Simulation summary

crystal, symmetry, case, functional, remark, effective mass of electrons [mₑ]
Al5NAs4, Cm, -, DFT-LDA, -, 0.12
orthorhombic ordered Mg0.25Zn0.75Se0.25Te0.75, Pmm2, -, GAM, -, 0.10
monoclinic Nb3Ni5Sb5, C2, -, HISS+SOC, doubtful, 0.79
monoclinic ordered CdSiAs0.5P1.5, C2, -, DFT-LDA, -, 0.30
monoclinic ordered W0.4Mo0.6S1.2Se0.8, Cm, "2D slab, layer count 2", rVV10, -, 0.57
tetragonal ordered AgCl0.5I0.25Br0.25, I-4, -, DFT (PBEsol), -, 0.20
triclinic La3AuS6, P-1, -, PBEsol+D3, -, 1.20
Ag2CdSiTe4, I-42m, -, DFT (PBEsol), doubtful: the gap is so narrow that the bands may be inverted, 0.04